* the reaction NiCp2(g) → Ni(s) + 5 C2H2(g): r²SCAN+rVV10//rev-vdW-DF2 (remark: this method missed its lab check, putting depositions too far uphill) electronic reaction energy ΔEr 10.49 eV, thermodynamic driving force as ΔG of reaction at 200 °C, each gas at 1 bar 6.86 eV, thermodynamic driving force as ΔG of reaction at 300 °C, each gas at 1 bar 6.19 eV, thermodynamic driving force as ΔG of reaction at 400 °C, each gas at 1 bar 5.52 eV
* reaction Ru(EtCp)(dmpd)(g) + CH3OH(g) → Ru(s) + Hdmpd(g) + EtCpH(g) + HCHO(g), EtCpH: 1-ethylcyclopentadiene, Hdmpd: 2,4-dimethyl-1,3-pentadiene, dmpd: 2,4-dimethylpentadienyl: optB88-vdW//rev-vdW-DF2 (remark: this method missed its lab check, putting depositions too far uphill) electronic reaction energy ΔEr 0.46 eV, thermodynamic driving force as ΔG of reaction at 200 °C, each gas at 1 bar -0.68 eV, thermodynamic driving force as ΔG of reaction at 300 °C, each gas at 1 bar -0.89 eV, thermodynamic driving force as ΔG of reaction at 400 °C, each gas at 1 bar -1.10 eV
* reaction 151/5 CuAl(s) + Cu(hfac)(cod)(g) → 52/15 Cu9Al4(s) + 2/3 Al2O3(s) + 13/4 Al4C3(s) + 2 AlF3(s) + 13/4 CH4(g), cod: 1,5-cyclooctadiene, hfac: hexafluoroacetylacetonate: rev-vdW-DF2 (remark: this method missed its lab check, putting depositions too far uphill) electronic reaction energy ΔEr -27.51 eV, thermodynamic driving force as ΔG of reaction at 200 °C, each gas at 1 bar -28.57 eV, thermodynamic driving force as ΔG of reaction at 300 °C, each gas at 1 bar -28.67 eV, thermodynamic driving force as ΔG of reaction at 400 °C, each gas at 1 bar -28.80 eV
* reaction Ni(acac)2(g) + 1/3 Si3H8(g) → NiSi(s) + 2 Hacac(g) + 1/3 H2(g), Hacac: acetylacetone (enol), acac: acetylacetonate: rev-vdW-DF2 (remark: this method missed its lab check, putting depositions too far uphill) electronic reaction energy ΔEr -1.82 eV, thermodynamic driving force as ΔG of reaction at 200 °C, each gas at 1 bar -2.46 eV, thermodynamic driving force as ΔG of reaction at 300 °C, each gas at 1 bar -2.60 eV, thermodynamic driving force as ΔG of reaction at 400 °C, each gas at 1 bar -2.74 eV
* the reaction Ir(hfac)(CO)2(g) + 3 O3(g) + 9/2 H2(g) → Ir(s) + CF3CHO(g) + CO2(g) + 3 CO(g) + 3 O2(g) + CH4(g) + H2O(g) + 3 HF(g), hfac: hexafluoroacetylacetonate: optB88-vdW//rev-vdW-DF2 (remark: this method missed its lab check, putting depositions too far uphill) electronic reaction energy ΔEr -10.41 eV, thermodynamic driving force as ΔG of reaction at 200 °C, each gas at 1 bar -13.78 eV, thermodynamic driving force as ΔG of reaction at 300 °C, each gas at 1 bar -14.57 eV, thermodynamic driving force as ΔG of reaction at 400 °C, each gas at 1 bar -15.34 eV
* the reaction Co(iPr-amd)2(g) + 12 O2(g) → Co(s) + 12 CO2(g) + 4 HCN(g) + 15 H2(g), iPr-amd: N,N'-diisopropylacetamidinate: optB88-vdW//rev-vdW-DF2 (remark: this method missed its lab check, putting depositions too far uphill) electronic reaction energy ΔEr -37.28 eV, thermodynamic driving force as ΔG of reaction at 200 °C, each gas at 1 bar -51.33 eV, thermodynamic driving force as ΔG of reaction at 300 °C, each gas at 1 bar -53.63 eV, thermodynamic driving force as ΔG of reaction at 400 °C, each gas at 1 bar -55.97 eV
* the reaction 3 MoO2Cl2(g) + 4 N2H4(g) → Mo(s) + 2 MoOCl3(g) + 4 H2(g) + 4 N2(g) + 4 H2O(g): r²SCAN+rVV10//rev-vdW-DF2 (remark: this method missed its lab check, putting depositions too far uphill) electronic reaction energy ΔEr -0.23 eV, thermodynamic driving force as ΔG of reaction at 200 °C, each gas at 1 bar -6.11 eV, thermodynamic driving force as ΔG of reaction at 300 °C, each gas at 1 bar -7.08 eV, thermodynamic driving force as ΔG of reaction at 400 °C, each gas at 1 bar -8.07 eV
* WOF4(g) + 2 Al(CH3)3(g) → W(s) + 2 Al(CH3)F2(g) + CO(g) + 3 CH4(g): rev-vdW-DF2 (remark: this method missed its lab check, putting depositions too far uphill) electronic reaction energy ΔEr -3.30 eV, thermodynamic driving force as ΔG of reaction at 200 °C, each gas at 1 bar -4.97 eV, thermodynamic driving force as ΔG of reaction at 300 °C, each gas at 1 bar -5.30 eV, thermodynamic driving force as ΔG of reaction at 400 °C, each gas at 1 bar -5.63 eV
* formation of solid Ni2Si via 2 Ni(CH2CHCH2)2(g) + 3 SiH2Cl2(g) → Ni2Si(s) + 2 SiHCl3(g) + 4 CH3CHCH2(g): optB88-vdW//rev-vdW-DF2 (remark: this method missed its lab check, putting depositions too far uphill) electronic reaction energy ΔEr -4.97 eV, thermodynamic driving force as ΔG of reaction at 200 °C, each gas at 1 bar -5.54 eV, thermodynamic driving force as ΔG of reaction at 300 °C, each gas at 1 bar -5.72 eV, thermodynamic driving force as ΔG of reaction at 400 °C, each gas at 1 bar -5.90 eV
* reaction MoBr4(g) + 6 Si2Cl6(g) → MoSi2(s) + 4 SiBrCl3(g) + 6 SiCl4(g): optB88-vdW//rev-vdW-DF2 (remark: this method missed its lab check, putting depositions too far uphill) electronic reaction energy ΔEr -3.11 eV, thermodynamic driving force as ΔG of reaction at 200 °C, each gas at 1 bar -4.70 eV, thermodynamic driving force as ΔG of reaction at 300 °C, each gas at 1 bar -4.98 eV, thermodynamic driving force as ΔG of reaction at 400 °C, each gas at 1 bar -5.26 eV
* reaction 2.362 W(s) + CH3CH2OH(g) → 0.02128 W17O47(s) + 2 WC(s) + 3 H2(g): RPBE//rev-vdW-DF2 (remark: not checked against measurements) electronic reaction energy ΔEr -0.20 eV, thermodynamic driving force as ΔG of reaction at 200 °C, each gas at 1 bar -1.67 eV, thermodynamic driving force as ΔG of reaction at 300 °C, each gas at 1 bar -1.84 eV, thermodynamic driving force as ΔG of reaction at 400 °C, each gas at 1 bar -2.02 eV
* reaction 26 HfSi(s) + Hf(N(CH3)2)3Cp(g) → 13 HfSi2(s) + 11 HfC(s) + 3 HfN(s) + 23/2 H2(g): RPBE//rev-vdW-DF2 (remark: this method missed its lab check, putting depositions too far uphill) electronic reaction energy ΔEr -3.20 eV, thermodynamic driving force as ΔG of reaction at 200 °C, each gas at 1 bar -11.70 eV, thermodynamic driving force as ΔG of reaction at 300 °C, each gas at 1 bar -12.86 eV, thermodynamic driving force as ΔG of reaction at 400 °C, each gas at 1 bar -14.07 eV
* reaction HfCpCl3(g) + 5/9 Si3H8(g) → HfSi(s) + 5/9 CpH(g) + 2/3 SiCl2(g) + 10/9 C2H4(g) + 5/3 HCl(g): rev-vdW-DF2 (remark: this method missed its lab check, putting depositions too far uphill) electronic reaction energy ΔEr 3.47 eV, thermodynamic driving force as ΔG of reaction at 200 °C, each gas at 1 bar 2.01 eV, thermodynamic driving force as ΔG of reaction at 300 °C, each gas at 1 bar 1.69 eV, thermodynamic driving force as ΔG of reaction at 400 °C, each gas at 1 bar 1.39 eV
* reaction 2 NiCp2(g) + 3 [Al(CH3)2Cl]2(g) + 31/6 H2(g) → Ni2Al3(s) + 3 Al(CH3)Cl2(g) + 4 CpH(g) + 2/3 C2H4(g) + 23/3 CH4(g): rev-vdW-DF2 (remark: this method missed its lab check, putting depositions too far uphill) electronic reaction energy ΔEr -5.00 eV, thermodynamic driving force as ΔG of reaction at 200 °C, each gas at 1 bar -7.64 eV, thermodynamic driving force as ΔG of reaction at 300 °C, each gas at 1 bar -8.31 eV, thermodynamic driving force as ΔG of reaction at 400 °C, each gas at 1 bar -8.92 eV
* reaction CoCp(CO)2(g) + 2 SiH3CH3(g) → CoSi2(s) + CpH(g) + 2 CO(g) + 3/2 H2(g) + 2 CH4(g): rev-vdW-DF2 (remark: this method missed its lab check, putting depositions too far uphill) electronic reaction energy ΔEr -0.53 eV, thermodynamic driving force as ΔG of reaction at 200 °C, each gas at 1 bar -2.51 eV, thermodynamic driving force as ΔG of reaction at 300 °C, each gas at 1 bar -2.91 eV, thermodynamic driving force as ΔG of reaction at 400 °C, each gas at 1 bar -3.31 eV
* reaction 2 MoF5(g) + 10/3 (CH3)2NNH2(g) → Mo2N(s) + 10/3 CH3NCH2(g) + 7/6 N2(g) + 10 HF(g): optB88-vdW//rev-vdW-DF2 (remark: this method missed its lab check, putting depositions too far uphill) electronic reaction energy ΔEr 2.42 eV, thermodynamic driving force as ΔG of reaction at 200 °C, each gas at 1 bar -4.27 eV, thermodynamic driving force as ΔG of reaction at 300 °C, each gas at 1 bar -5.51 eV, thermodynamic driving force as ΔG of reaction at 400 °C, each gas at 1 bar -6.77 eV